1. In2Ga3P5 [I-4m2], neutral P vacancy (next to 4 Ga), 30-atom cell, from the pure elements: DFT-LDA (remark: doubtful: it includes the strain energy of another functional's geometry) formation energy E_f 3.74 eV
2. AlCu5 [P-62m, No. 189]: GGA-PBEsol E_form -0.14 eV per atom
3. GaAgSc2 [P4/mmm, No. 123], neutral V_Ga defect, supercell of 32 atoms: vdW-DF2 DOS near EF (about ±0.4 eV) 0.936 states/eV per atom
4. LaAgZn2 [Fm-3m], (110) surface, 7.2 Å film: GGA-PBEsol E_vac − EF 3.35 eV
5. Al2NiPtTi2 [P-6m2, No. 187], (11-20) face, film thickness 4.3 Å: GGA-PBEsol E_surf 2.00 J/m^2
6. Sn3Zr5N [P6_3/mcm, No. 193]: v2-sregTM DOS near EF (about ±0.4 eV) 0.533 states/eV per atom
7. Bi3AsS6 [Cmc2_1, No. 36], Te_S defect (next to 1 As and 3 Bi), 1 of 24 replaced: HSE unit cell dimension a 10.89 angstrom, unit-cell parameter b 14.06 angstrom, cell length c 7.145 angstrom, average of the 4 shortest interatomic distances from the doping site 3.101 angstrom, relative change in volume per atom 3.480 %
8. 1T-VS2 [P-3m1], Fe substituting for V, 25% Fe: DFT-LDA DOS near EF (about ±0.4 eV) 0.515 states/eV per atom, M_tot per cell 0.000 μB, largest on-site spin moment 0.000 μB